{"compound": "a-InGaO (In:Ga = 1:1)", "system": "O atom (bonded to 2 In and 1 Ga at 1.92 to 2.10 Å), pristine structure from quench run 6", "method": "LAK on r2SCAN geometries", "remark": "such values missed their lab check; a learned potential made the glass", "C_Q(¹⁷O) [MHz]": 4.05}
{"compound": "reaction 7 AlH3(N(CH3)3)(g) + 3 [CuI]3(g) → Cu9Al4(s) + 3 AlI3(g) + 7 N(CH3)3(g) + 21/2 H2(g)", "method": "ωB97M-V with measured sublimation enthalpies and rev-vdW-DF2's formation energy of the solid", "remark": "this method missed its lab check", "298 K reaction enthalpy [eV]": -7.27}
{"compound": "amorphous In-Ga oxide (In:Ga = 1:5)", "system": "O atom (bonded to 1 In and 2 Ga; 2.94 Å from the defect) at interstitial H (charge -1; as a hydroxyl; nearest metals Ga at 2.3 Å, Ga at 2.8 Å, Ga at 2.8 Å, Ga at 2.8 Å and Ga at 3.2 Å)", "method": "LAK on r2SCAN geometries", "remark": "such values missed their lab check; a learned potential made the glass; the structure isn't a minimum in HSE06; metals trap two of the electrons, and in HSE06 such forms are almost never as stable as charge +1", "C_Q(¹⁷O) [MHz]": 5.72}
{"compound": "RuAl (ruthenium aluminide)", "space_group": "Pm-3m", "system": "Ga substitutional on Al, element-rich limits at μ_i = μ_i(pure element) or where a vacancy formation energy reaches zero, other compounds neglected", "method": "optB86b-vdW on r2SCAN geometries", "remark": "not checked against measurements", "solution energy of Ga under Ru-rich conditions, relative to bulk Ga [eV]": -0.56, "solution energy of Ga under Al-rich conditions, relative to bulk Ga [eV]": 0.69}
{"compound": "AlN in the P63mc structure containing 6.7×10²⁰ carbon impurities per cubic centimeter on 1.39% of the aluminum lattice positions", "system": "periodic array of neutral dopants, undoped r2SCAN lattice, site symmetry m, no SOC", "method": "LAK on r2SCAN geometries", "remark": "not checked against measurements; another form is close in energy, and other methods may prefer it", "VBM energy of the doped crystal relative to the pristine VBM, after alignment at the host cores [eV]": 0.020, "spectral weight retained by the valence band edge [%]": 89, "atom-projected weight of C at the valence band edge E_V [%]": 0.0, "spin splitting at the top of the valence band (E_minority − E_majority) [eV]": 0.000, "CBM energy of the doped crystal relative to the pristine CBM, after alignment at the host cores [eV]": -0.123, "Bloch spectral weight of the CB edge [%]": 74}
{"compound": "amorphous InGaZnO_x (In/Ga/Zn molar ratio 3/1/2)", "system": "O atom (of a hydroxyl; neighbours In at 2.12 Å (which has 5 O), In at 2.14 Å (5 O); H at 0.981 Å; 0.98 Å from the defect) at interstitial H (charge +1; as a hydroxyl; nearest metals In at 2.6 Å, In at 2.7 Å, In at 2.7 Å, Zn at 2.9 Å and Ga at 3.0 Å)", "method": "r2SCAN with half a core hole", "remark": "such values missed their lab check; a learned potential made the glass; the structure isn't a minimum in HSE06", "defect-induced shift of the same atom's O K-edge onset [eV]": 2.05, "ΔE_centroid (O K-edge XAS, relative to the same atom without the defect) [eV]": 1.74}
{"compound": "hydroxylated (010) surface of β-Ga2O3 with terminal and bridging OH densities of 5.8 and 5.8 nm⁻², respectively", "system": "reaction OH* + AcOH → OAc* + H2O (surface group's replacement), 1.37 nm² slab cell", "method": "RPBE//r2SCAN+rVV10", "remark": "not checked against measurements", "E_a from the adsorbed state [eV]": 0.02, "transition-state energy relative to the separated reactants [eV]": -0.24, "reverse barrier from the adsorbed products [eV]": -0.01, "energetic span of the reaction path, desorption included (largest rise from any state to a later one) [eV]": 0.03}
{"compound": "4H-silicon carbide", "system": "Ti substitutional on Si complexed with a N interstitial, 4H polytype, charge +2, spin 1/2, on the quasi-cubic site of Si, about Cs symmetry, nucleus: Si with 1 N at 1.83 Å and 3 C at 1.83 to 1.88 Å, 1.83 Å from the atom with the most spin", "method": "r2SCAN on HSE06 geometries", "N↑ − N↓ in the atom's Voronoi cell [electrons]": -0.001}
{"compound": "1L InTe (GaSe type) on polar 1L Ga2Se3 (α-In2Se3 type)", "system": "√3×√3 on 2×2 cells, rotated by 30°, the polar layer strained to fit, the polar layer's dipole towards GaSe-type InTe, which lies on its fourfold side", "method": "rev-vdW-DF2", "remark": "not checked against measurements", "electrostatic potential step ΔV (upper minus lower vacuum) [V]": 1.114}
{"compound": "bare Rh(111)", "system": "N atom (in C4H10NSi; bonded to 2 C and Si) of reacted SiH3(NEt2) (split into C4H10NSi (on Rh) and 3 × H (on Rh)), coverage 1.01 per nm²", "method": "r2SCAN ΔSCF on r2SCAN+rVV10 geometries", "remark": "its lab check passed, but had no case like this; other products may be lower", "N 1s binding energy (referenced to the Fermi level, calibrated to one measured line) [eV]": 398.06}
{"compound": "3C-SiC (F-43m) with Zn on 6.25% of the C sites (3.0×10²¹ cm⁻³)", "system": "periodic array of neutral dopants, at the undoped r2SCAN lattice, no spin-orbit coupling", "method": "HSE06 on r2SCAN geometries", "remark": "not checked against measurements", "CBM energy of the doped crystal relative to the pristine CBM, after alignment at the host cores [eV]": 0.150, "Bloch spectral weight of the CB edge [%]": 91, "zinc character of the conduction band edge [%]": 6.5, "minority-minus-majority spin splitting of the conduction band minimum (CBM) [eV]": 0.080}
{"compound": "amorphous In3GaZn2O8 capped with amorphous HfO2", "system": "Zn atom (bonded to 5 O at 1.97 to 2.08 Å; bonded to the added O; 0.4 Å into the amorphous In3GaZn2O8 from the interface) at interstitial O (charge -2; 0.8 Å into the amorphous In3GaZn2O8 from the interface) in a stack", "method": "HSE06", "remark": "one small model of the interface; includes a wider rearrangement of the stack", "zinc partial atomic charge (IAO scheme, ground state) [e]": 1.53}
{"compound": "metal-insulator-metal stack (amorphous Al2O3, Mo(110) electrodes, O excess of 6.2 atoms/nm²)", "system": "H on O's site (1.0 Å outside the electrode's outer plane; nearest its centre are H at 0.0 Å, Mo at 1.9 Å and Mo at 2.0 Å) in a stack", "method": "PBEsol on r2SCAN geometries", "remark": "atoms' shifts narrowly missed their lab check; one small model of the interface; the stack has a lower, rebuilt form", "defect-induced initial-state ΔE_B(Mo 3d) for one atom at a distance of 3.3 Å from the defect center [eV]": 0.00, "defect-induced initial-state ΔE_B(Al 2p) for one atom at a distance of 3.4 Å from the defect center [eV]": 0.07, "defect-induced initial-state ΔE_B(Mo 3d) for one atom at a distance of 3.6 Å from the defect center [eV]": -0.01, "defect-induced initial-state ΔE_B(O 1s) for one atom at a distance of 3.6 Å from the defect center [eV]": -0.02}
{"compound": "InGaZnO4 (IGZO)", "space_group": "P2/m", "system": "Al substitutional on Ga complexed with a Zn vacancy defect, cation-ordered cell, M = 1 μB at charge -1, M = 0 μB at charge -2", "method": "HSE06", "remark": "one charge is never the lowest (negative U); the carrier changes its orbital on the way; such barriers missed their lab check, and real ones can be far lower", "classical thermal barrier for electron capture from the 1D configuration-coordinate model, starting charge state -1 [eV]": 0.04, "Marcus electron-capture barrier, q = -1 [eV]": 0.15, "Marcus-theory energy barrier to hole capture, initial charge -2 [eV]": 0.00}
{"compound": "amorphous InGaZnO_x (In/Ga/Zn molar ratio 3/2/1)", "system": "In atom (neighbours O at 2.05, 2.10, 2.12, 2.14 and 2.19 Å; nearest metal Ga at 3.09 Å; 3.77 Å from the defect) at an O vacancy holding one H (charge 0; as H on metal; the missing O was bonded to 1 In, 1 Ga and 2 Zn; nearest metals Zn at 1.9 Å, Ga at 1.9 Å, Zn at 2.4 Å, In at 2.4 Å and Ga at 2.6 Å)", "method": "HSE06 on r2SCAN geometries", "remark": "a learned potential made the glass; this form is never the stable one in HSE06", "integrated s spin density within the atom's PAW sphere [electrons]": 0.001, "n_p↑ − n_p↓ within the atomic PAW sphere [electrons]": 0.001, "d contribution to the atomic spin moment inside the PAW sphere [electrons]": 0.001}
{"compound": "ordered GeSe0.25S0.75", "space_group": "P-1", "system": "Bi substitutional on S, ordered alloy, Wyckoff position 2i, coordinated by 3 Ge at an average distance of 2.43 Å", "method": "DD-RSH-CAM", "remark": "may be too deep; a charge may not be stable; this method missed its lab check on levels", "zero-phonon line for electron capture in charge state 0 [eV]": 1.03, "d_FC (electron capture, initial charge state 0) [eV]": 0.21, "average vibrational quantum for electron capture by a centre of charge 0 [meV]": 19, "lower bound on the Huang–Rhys factor S for electron capture in charge state 0": 11.2, "classical barrier height E_b for radiationless electron capture at defect charge 0 [eV]": 0.80, "emission maximum assuming radiative electron capture by a center of charge 0 [eV]": 0.82}
{"compound": "hydroxylated (001) face of anatase-phase TiO2 bearing 4.7 terminal OH groups per square nanometer", "system": "surface Ti atom (bonded to 5 O, and to Cl of the adsorbate; 1.6 Å below the adsorbate-free surface's top heavy atom; one of 3 alike) beside intact adsorbed HfCl4, areal coverage of 0.78 per square nanometer", "method": "r2SCAN ΔSCF on r2SCAN+rVV10 geometries", "remark": "its lab check passed, but had no case like this; the real surface's full reconstruction is left out; less sure for a transition metal in a compound", "binding energy offset of the titanium 2p3/2 photoemission peak from the substrate's own peak [eV]": -0.18, "Ti 2p3/2 CLS in the initial-state approximation, relative to the substrate peak [eV]": -0.24, "core-hole screening contribution to the Ti 2p3/2 BE shift relative to the substrate signal [eV]": 0.06}
{"compound": "CH3C(O)CHC(CH2)O* → CH2C(O)CHC(CH2)O* + H* on Ir(100)", "method": "harmonic transition-state theory on rev-vdW-DF2", "remark": "this method missed its lab check on barriers", "log10(k_f/s⁻¹) at 200 °C": 8.0, "log10(k_f/s⁻¹) at 300 °C": 8.9, "log10(k_f/s⁻¹) at 400 °C": 9.6, "lg(k_rev/s⁻¹) at 300 °C, site-normalised, unit coverages": 3.7}
{"compound": "uncovered (110) surface of SnO2 with the rutile structure", "system": "ordered monolayer of the alcohol C12H26O (R-OH → RO* + H*, R = dodecyl, H* on a surface anion), molecular coverage 4.66 nm⁻², 2 per periodic cell", "method": "rev-vdW-DF2", "remark": "this kind of calculation missed its lab check; sensitive to the slab's thickness; protons moved, so the layer isn't quite the equation's product", "molecular layer thickness, taken as the vertical distance from the uncoated surface's top atom to the layer's top atom, H not counted [Å]": 12.7}
{"compound": "MgZnO2", "space_group": "Pmc21", "system": "Sc on Zn's site, an ordered alloy", "method": "r2SCAN with HSE06 band edges", "remark": "a further charge may be stable; this method missed its lab check", "highest thermodynamically stable charge state [e]": 1, "lower end of the stable charge-state range [e]": 0.00}
{"compound": "clean NiSi(010) (Pnma setting, b the shortest axis)", "system": "C atom (bonded to H, O and 2 C; one of 4 alike) of intact adsorbed Ti(OiPr)4, areal coverage of 0.44 per square nanometer", "method": "RPBE ΔSCF on r2SCAN+rVV10 geometries", "remark": "its lab check passed, but had no case like this; the thin slab distorts; the surface is metastable, as it has a lower form; partly dissociated, with a bond stretched by over 18%", "C 1s binding energy (referenced to the Fermi level, calibrated to one measured line) [eV]": 286.62}
{"compound": "wurtzite AlN doped with Zr (6.25% of cation sites), charge-compensated by cation vacancies (2.08% of cation sites)", "system": "film orientation (0001), -2% biaxial strain, single quasi-random Al44Zr3N48 supercell, lowest unconstrained path located for switching 48 formula units", "method": "HSE06 on r2SCAN+rVV10 geometries", "remark": "not checked against measurements", "transition-state energy for polarization switching, relative to the initial polar state [meV per formula unit]": 75.0}
{"compound": "single ruthenium adatom on one pseudomorphic layer of Ru on W(110)", "method": "RPBE", "remark": "not checked against measurements; a lower route may have been missed; it may sink or react before it hops; the clean slab's structure differs between functionals; the added element's arrangement is assumed", "hopping diffusion barrier along the second easiest direction [eV]": 1.120, "E_a (exchange mechanism, adatom with surface atom) [eV]": 0.292}
{"compound": "ordered Ga0.5Al0.5Sb", "space_group": "P-4m2", "system": "Pt substitutional on Al, ordered alloy, elemental reference states for all atomic chemical potentials", "method": "HSE06", "remark": "a hybrid suits this metal reservoir poorly; not checked against measurements", "formation energy with the Fermi level at midgap [eV]": 1.29, "energetically most favorable charge state, Fermi level halfway between VBM and CBM [e]": -1, "E_f(q = +1, E_F = E_VBM) [eV]": 1.18, "E_f(q = 0, E_F = E_VBM) [eV]": 1.40, "E_f(q = -1, E_F = E_VBM) [eV]": 1.84, "E_f(q = -2, E_F = E_VBM) [eV]": 2.78}